Computed values

| Formula | System | Theory | Remark | Result |
|---|---|---|---|---|
| bare Cu(111) | C atom (in C5H5Ru; bonded to H, 2 C and Ru; one of 5 alike) of the adsorbed product of the step RuCp2 → Ru(C5H5)* + C5H5*, coverage 1.14 per nm² | PBEsol ΔSCF on r²SCAN+rVV10 geometries | its lab check passed, but had no case like this; the product may have lower forms | binding energy of the C 1s photoemission line (zero at the Fermi level, calibrated using one measured line) 284.60 eV |
| gaseous 1-ethylcyclopentadiene (EtCpH) | C atom (bonded to 2 H and 2 C; C-C 1.49 to 1.52 Å), isolated molecule | PBEsol ΔSCF on r²SCAN+rVV10 geometries | - | C 1s ionization potential (IP, relative to vacuum, aligned to one experimental line) 290.74 eV; ΔE_B(C 1s) relative to C bound to 4 H in CH4(g) -0.10 eV |
| gaseous methoxytrimethylsilane (SiMe3(OMe)) | C atom (bonded to 3 H and Si; one of 3 alike), isolated molecule | RPBE ΔSCF on r²SCAN+rVV10 geometries | - | C 1s ionization potential (IP, relative to vacuum, aligned to one experimental line) 289.80 eV; ΔE_B(C 1s) relative to C bound to 4 H in CH4(g) -1.04 eV |
| gaseous butanal | C atom (bonded to H, O and C), isolated molecule | PBEsol ΔSCF on r²SCAN+rVV10 geometries | - | C 1s ionization potential (IP, relative to vacuum, aligned to one experimental line) 293.59 eV; ΔE_B(C 1s) relative to C bound to 4 H in CH4(g) 2.75 eV |
| Ir(111)-(2×2) with 0.25 ML of O in fcc sites | C atom (bonded to O and Mo; one of 4 alike) of intact adsorbed Mo(CO)6, coverage 0.98 per nm² | r²SCAN ΔSCF on r²SCAN+rVV10 geometries | its lab check passed, but had no case like this; partly dissociated, with a bond stretched by over 18%; at best metastable, as a reacted form is lower; a bond of the surface opens | binding energy of the C 1s photoemission line (zero at the Fermi level, calibrated using one measured line) 286.13 eV |
| gaseous (3-dimethylaminopropyl)dimethylindium (InMe2(dmp)) | C atom (bonded to 2 H and 2 C), isolated molecule | r²SCAN ΔSCF on r²SCAN+rVV10 geometries | its lab check passed, but lacked some of these elements | C 1s ionization potential (IP, relative to vacuum, aligned to one experimental line) 290.36 eV; ΔE_B(C 1s) relative to C bound to 4 H in CH4(g) -0.48 eV; initial-state contribution to the C 1s core-level shift relative to C bonded to 4 H in gas-phase CH4 0.58 eV; screening term in ΔE_B(C 1s) relative to C bound to 4 H in CH4(g) -1.06 eV |
| p(2×1)-O/Mo(110) (0.5 ML, threefold hollow) | C atom (in C2F3O2; bonded to 3 F and C) of reacted CF3COOH (split into C2F3O2 (on Mo) and H (on Mo)), coverage 0.89 per nm² | RPBE ΔSCF on r²SCAN+rVV10 geometries | its lab check passed, but had no case like this; other products may be lower | binding energy of the C 1s photoemission line (zero at the Fermi level, calibrated using one measured line) 291.66 eV |
| fully oxygen-covered TiN(111), with the O adatoms extending the N sublattice and a third of them carrying H | C atom (in C6H16N, which has no bond to the surface; bonded to 3 H and C; one of 3 alike) of reacted NEt3 (turned into C6H16N (with H from the slab, with no bond to the surface)), coverage 1.08 per nm² | r²SCAN ΔSCF on r²SCAN+rVV10 geometries | its lab check passed, but had no case like this; an idealized termination; other products may be lower; the hole is probably overscreened in this small cell; a charge-transfer final state, so the main line may lie higher | binding energy of the C 1s photoemission line (zero at the Fermi level, calibrated using one measured line) 286.53 eV |
| amorphous SiO2 with 4.1 OH per nm² | C atom (in C4H12NSi; bonded to 3 H and N; one of 2 alike) of the adsorbed product of the step O-H* + SiMe2(NMe2)2 → O-SiMe2(NMe2)* + HNMe2, coverage 0.69 per nm² | PBEsol ΔSCF on r²SCAN+rVV10 geometries | its lab check passed, but had no case like this; one small patch, and a learned potential made the glass; the surface is metastable, as it has a lower form; the product may have lower forms | C 1s XPS peak position on a binding-energy scale zeroed at the adsorbate-free surface's vacuum level and calibrated with one measured line 291.17 eV |
| β-Si3N4(0001) slab terminated by 6.0 NH2 and 6.0 NH per square nanometer of surface | C atom (in C2H6ClSi; bonded to 3 H and Si; one of 2 alike) of the adsorbed product of the step N-H* + SiMe3Cl → N-SiMe2Cl* + CH4, coverage 0.67 per nm² | r²SCAN ΔSCF on r²SCAN+rVV10 geometries | its lab check passed, but had no case like this; the product may have lower forms | C 1s XPS peak position on a binding-energy scale zeroed at the adsorbate-free surface's vacuum level and calibrated with one measured line 288.51 eV |
| hydroxylated monoclinic HfO2(-111) surface (2.3 terminal OH/nm², 2.3 bridging OH/nm²) | C atom (in C4H10Al; bonded to 2 H, C and Al; C-C 1.53 Å, C-Al 2.01 Å) of the adsorbed product of the step O-H* + AlEt3 → O-AlEt2* + C2H6, coverage 0.76 per nm² | HSE06 ΔSCF on r²SCAN+rVV10 geometries | its lab check passed, but had no case like this; the product may have lower forms | C 1s XPS peak position on a binding-energy scale zeroed at the adsorbate-free surface's vacuum level and calibrated with one measured line 288.64 eV |
| bare (100) face of MgO | C atom (bonded to 3 H and N; one of 6 alike) of intact adsorbed ZrCp(NMe2)3, coverage 0.71 per nm² | PBEsol ΔSCF on r²SCAN+rVV10 geometries | its lab check passed, but had no case like this; a bond of the surface opens | C 1s XPS peak position on a binding-energy scale zeroed at the adsorbate-free surface's vacuum level and calibrated with one measured line 289.95 eV |
| pristine NiSi(010) in the Pnma setting with b as the smallest lattice parameter | C atom (in CH3; bonded to 3 H, and to Si of the surface; 1.9 Å above the adsorbate-free surface's top heavy atom) of reacted GaMe3 (split into CH3Ga (on Ni and Si) and 2 × CH3 (on Si)), coverage 0.89 per nm² | r²SCAN ΔSCF on r²SCAN+rVV10 geometries | its lab check passed, but had no case like this; the thin slab distorts; the surface is metastable, as it has a lower form; other products may be lower | binding energy of the C 1s photoemission line (zero at the Fermi level, calibrated using one measured line) 283.49 eV |
| ruthenium (0001) bearing a complete H adlayer in the fcc positions | C atom (in C3H2CoNO4; bonded to O and Co; one of 3 alike) of reacted Co(CO)3(NO) (turned into C3HCoNO4 (with H from the slab, on H and Ru)), coverage 0.99 per nm² | PBEsol ΔSCF on r²SCAN+rVV10 geometries | its lab check passed, but had no case like this; other products may be lower | binding energy of the C 1s photoemission line (zero at the Fermi level, calibrated using one measured line) 286.46 eV |
| pristine Rh(111) | C atom (bonded to 3 H and N; one of 6 alike) of intact adsorbed ZrCp(NMe2)3, coverage 1.01 per nm² | r²SCAN ΔSCF on r²SCAN+rVV10 geometries | its lab check passed, but had no case like this | binding energy of the C 1s photoemission line (zero at the Fermi level, calibrated using one measured line) 285.45 eV |
| InGaZnO4 (amorphous, bare surface) | C atom (in C2H5; bonded to 3 H and C) of reacted AlEt3 (split into C4H10Al (on O) and C2H5 (on Ga)), coverage 0.86 per nm² | PBEsol ΔSCF on r²SCAN+rVV10 geometries | its lab check passed, but had no case like this; one small patch, and a learned potential made the glass; other products may be lower | C 1s XPS peak position on a binding-energy scale zeroed at the adsorbate-free surface's vacuum level and calibrated with one measured line 290.56 eV |
| hydroxylated monoclinic ZrO2(-111), with 4.5 bridging OH per nm² | C atom (bonded to 3 H and C) of intact adsorbed EtOH, coverage 0.75 per nm² | HSE06 ΔSCF on r²SCAN+rVV10 geometries | its lab check passed, but had no case like this; a bond of the surface opens | C 1s XPS peak position on a binding-energy scale zeroed at the adsorbate-free surface's vacuum level and calibrated with one measured line 290.11 eV |
| am-Al2O3 with a surface OH concentration of 7.2 per nm² | C atom (bonded to 3 H and O) of intact adsorbed MeOH, coverage 0.90 per nm² | PBEsol ΔSCF on r²SCAN+rVV10 geometries | one small patch, and a learned potential made the glass; the surface is metastable, as it has a lower form | C 1s XPS peak position on a binding-energy scale zeroed at the adsorbate-free surface's vacuum level and calibrated with one measured line 292.38 eV |
| gaseous (tert-butylimido)tris(dimethylamido)tantalum (Ta(NtBu)(NMe2)3) | C atom (bonded to 3 H and N; one of 6 alike), isolated molecule | RPBE ΔSCF on r²SCAN+rVV10 geometries | its lab check passed, but lacked some of these elements | C 1s ionization potential (IP, relative to vacuum, aligned to one experimental line) 290.71 eV; ΔE_B(C 1s) relative to C bound to 4 H in CH4(g) -0.13 eV |
| hydroxylated wurtzite ZnO(0001), with 5.6 bridging OH per nm² | C atom (in C2H5O; bonded to 3 H and C) of reacted EtOH (split into C2H5O (on Zn) and H (on O)), coverage 0.92 per nm² | PBEsol ΔSCF on r²SCAN+rVV10 geometries | the slab has an unscreened polarization field; the slab's own field lowers the top's lines by roughly 0.2 eV against the substrate's; other products may be lower | C 1s XPS peak position on a binding-energy scale zeroed at the adsorbate-free surface's vacuum level and calibrated with one measured line 288.22 eV |
| pristine Co(0001) | C atom (in C6H5S; bonded to 2 C and S, and to Co of the surface) of reacted PhSH (split into C6H5S (on Co) and H (on Co)), coverage 1.19 per nm² | PBEsol ΔSCF on r²SCAN+rVV10 geometries | its lab check passed, but had no case like this; other products may be lower | binding energy of the C 1s photoemission line (zero at the Fermi level, calibrated using one measured line) 284.74 eV |
| bare (110) face of GaAs | C atom (bonded to H and 2 C; one of 3 alike) of intact adsorbed pyridine, coverage 0.74 per nm² | PBEsol ΔSCF on r²SCAN+rVV10 geometries | its lab check passed, but had no case like this; less sure, as electrons probably drifted into a level that the hole pulls down | C 1s XPS peak position on a binding-energy scale zeroed at the adsorbate-free surface's vacuum level and calibrated with one measured line 290.36 eV |
| Si(100)-2×1 surface saturated with H–Si–Si–OH dimers, all oriented the same way within a row | C atom (in C9H24HfN3; bonded to 3 H and N; one of 3 alike) of the adsorbed product of the step O-H* + Hf(NEtMe)4 → O-Hf(NEtMe)3* + HNEtMe, coverage 0.85 per nm² | PBEsol ΔSCF on r²SCAN+rVV10 geometries | its lab check passed, but had no case like this; the product may have lower forms | C 1s XPS peak position on a binding-energy scale zeroed at the adsorbate-free surface's vacuum level and calibrated with one measured line 290.44 eV |
| gaseous trimethoxoaluminium (Al(OMe)3) | C atom (bonded to 3 H and O; one of 3 alike), isolated molecule | RPBE ΔSCF on r²SCAN+rVV10 geometries | its lab check passed, but lacked some of these elements | C 1s ionization potential (IP, relative to vacuum, aligned to one experimental line) 292.09 eV; ΔE_B(C 1s) relative to C bound to 4 H in CH4(g) 1.25 eV |